DFT results

According to DFT (r2SCAN), GaNi2Y6 in Immm has a first-neighbor distance r(Ni–Ni) of 2.34 Å, an Y–Ni nearest-neighbor distance of 2.74 Å and an Y–Ga nearest-neighbor distance of 3.00 Å.
At the r2SCAN+rVV10 level, CuTe2Se2 in C2/c shows a Cu–Se nearest-neighbor distance of 2.37 Å and a Cu–Te nearest-neighbor distance of 2.57 Å.
At the DFT (r2SCAN) level, GaRu5Mg2P2 in P4/mbm shows a Ru–P nearest-neighbor distance of 2.26 Å, a Ru–Ga nearest-neighbor distance of 2.60 Å and a Mg–P nearest-neighbor distance of 2.69 Å.
At the DFT (r2SCAN) level, HfZr2NiIr2Al3 in Amm2 shows a Ni–Al nearest-neighbor distance of 2.45 Å, an Ir–Al nearest-neighbor distance of 2.72 Å, a Hf–Ir nearest-neighbor distance of 2.75 Å and a Zr–Ir nearest-neighbor distance of 2.77 Å.
At the DFT (r2SCAN) level, Ag4NiMg5 in P4/mmm shows a Mg–Ni nearest-neighbor distance of 2.68 Å and a Mg–Ag nearest-neighbor distance of 2.84 Å.
According to DFT (r2SCAN), ordered CaPd2Sn1.5Ge0.5 in P-4m2 has a Pd–Sn nearest-neighbor distance of 2.61 Å, a Pd–Ge nearest-neighbor distance of 2.62 Å and a Ca–Pd nearest-neighbor distance of 3.40 Å.
At the DFT (r2SCAN) level, Zr5Sn in Cmmm shows a Zr–Sn nearest-neighbor distance of 3.09 Å and a first-neighbor distance r(Zr–Zr) of 3.09 Å.
According to DFT (r2SCAN), Sr2AuGa3Ge4 in P-4m2 has a Ga–Ge nearest-neighbor distance of 2.51 Å, an Au–Ge nearest-neighbor distance of 2.66 Å and a Sr–Au nearest-neighbor distance of 3.39 Å.
At the r2SCAN+rVV10 level, ThMnRa3S6 in R-3c shows a Mn–S nearest-neighbor distance of 2.63 Å, a Th–S nearest-neighbor distance of 2.79 Å and a Ra–S nearest-neighbor distance of 3.25 Å.
At the DFT (r2SCAN) level, LuAu3Al7 in R-3c shows an Au–Al nearest-neighbor distance of 2.57 Å and a Lu–Au nearest-neighbor distance of 3.21 Å.
According to DFT (r2SCAN), TcYbO3 in R3c has a Tc–O nearest-neighbor distance of 2.04 Å and an Yb–O nearest-neighbor distance of 2.24 Å.
At the r2SCAN+U level, CrGeMoO6 in P42nm shows a Ge–O nearest-neighbor distance of 1.89 Å, a Mo–O nearest-neighbor distance of 1.94 Å and a Cr–O nearest-neighbor distance of 1.96 Å.
According to DFT (r2SCAN), Ca4Ag5Ge3 in Cm has an Ag–Ge nearest-neighbor distance of 2.62 Å, a first-neighbor distance r(Ag–Ag) of 2.75 Å, a Ca–Ag nearest-neighbor distance of 3.09 Å and a Ca–Ge nearest-neighbor distance of 3.12 Å.
At the r2SCAN+U level, LiNiCO7S in P21 shows a C–O nearest-neighbor distance of 1.23 Å, a S–O nearest-neighbor distance of 1.46 Å, a Li–O nearest-neighbor distance of 1.93 Å and a Ni–O nearest-neighbor distance of 1.96 Å.
At the DFT (r2SCAN) level, Zn6TaHf2 in P6/mmm shows a first-neighbor distance r(Zn–Zn) of 2.43 Å, a Ta–Zn nearest-neighbor distance of 2.87 Å and a Hf–Zn nearest-neighbor distance of 2.90 Å.
According to r2SCAN+rVV10, CsTlPuSe3 in P21/m has a Pu–Se nearest-neighbor distance of 2.71 Å, a Tl–Se nearest-neighbor distance of 2.98 Å and a Cs–Se nearest-neighbor distance of 3.50 Å.
According to r2SCAN+rVV10, BiNa2RbI6 in R3 has a Bi–I nearest-neighbor distance of 3.07 Å, a Na–I nearest-neighbor distance of 3.15 Å and a Rb–I nearest-neighbor distance of 3.52 Å.
At the r2SCAN+U level, NpZn2RbCl8 in R-3 shows a Zn–Cl nearest-neighbor distance of 2.18 Å, a Np–Cl nearest-neighbor distance of 2.77 Å and a Rb–Cl nearest-neighbor distance of 3.72 Å.
At the DFT (r2SCAN) level, GaAgCu in C2/m shows a Cu–Ga nearest-neighbor distance of 2.54 Å and an Ag–Ga nearest-neighbor distance of 2.69 Å.
According to DFT (r2SCAN), Ga3ZnSc2 in P3m1 has a Zn–Ga nearest-neighbor distance of 2.50 Å, a first-neighbor distance r(Ga–Ga) of 2.52 Å, a Sc–Zn nearest-neighbor distance of 2.84 Å and a Sc–Ga nearest-neighbor distance of 2.86 Å.
According to DFT (r2SCAN), Ce3Si2 in P4/mbm has a first-neighbor distance r(Si–Si) of 2.44 Å and a Ce–Si nearest-neighbor distance of 3.14 Å.
According to DFT (r2SCAN), Al2SiS in I-42d has an Al–Si nearest-neighbor distance of 2.40 Å and an Al–S nearest-neighbor distance of 2.42 Å.
At the r2SCAN+rVV10 level, Cs2Ce2USe6 in C2/m shows a U–Se nearest-neighbor distance of 2.85 Å, a Ce–Se nearest-neighbor distance of 2.98 Å and a Cs–Se nearest-neighbor distance of 3.62 Å.
According to DFT (r2SCAN), Ag2Pd7Ba3 in R-3m has a Pd–Ag nearest-neighbor distance of 2.77 Å, a first-neighbor distance r(Pd–Pd) of 2.80 Å, a Ba–Pd nearest-neighbor distance of 3.21 Å and a Ba–Ag nearest-neighbor distance of 3.27 Å.
According to DFT (r2SCAN), MnCo2Pt8 in C2/m has a Co–Pt nearest-neighbor distance of 2.65 Å and a Mn–Pt nearest-neighbor distance of 2.72 Å.
At the r2SCAN+rVV10 level, Bi6RhSr12 in R-3 shows a Sr–Rh nearest-neighbor distance of 2.94 Å and a Sr–Bi nearest-neighbor distance of 3.30 Å.
According to DFT (r2SCAN), RuRbCs2O4 in C2 has a Ru–O nearest-neighbor distance of 1.82 Å, a Rb–O nearest-neighbor distance of 2.75 Å and a Cs–O nearest-neighbor distance of 2.93 Å.
According to DFT (r2SCAN), PrO2H2Cl in P21/m has an O–H nearest-neighbor distance of 0.96 Å, a Pr–O nearest-neighbor distance of 2.45 Å and a H–Cl nearest-neighbor distance of 2.57 Å.
According to DFT (r2SCAN), SnRh2Hf2 in P4/mbm has a Hf–Rh nearest-neighbor distance of 2.72 Å and a Rh–Sn nearest-neighbor distance of 2.96 Å.
At the DFT (r2SCAN) level, Al2Ga2Mn11V in R-3m shows a first-neighbor distance r(Mn–Mn) of 2.61 Å, a Mn–Ga nearest-neighbor distance of 2.62 Å, a V–Mn nearest-neighbor distance of 2.63 Å and a Mn–Al nearest-neighbor distance of 2.65 Å.
According to DFT (r2SCAN), Al2Ga5Mg5 in C2/m has a Ga–Al nearest-neighbor distance of 2.59 Å, a first-neighbor distance r(Ga–Ga) of 2.77 Å, a Mg–Ga nearest-neighbor distance of 2.85 Å and a Mg–Al nearest-neighbor distance of 2.93 Å.
According to DFT (r2SCAN), La6N5 in C2/m has a La–N nearest-neighbor distance of 2.47 Å.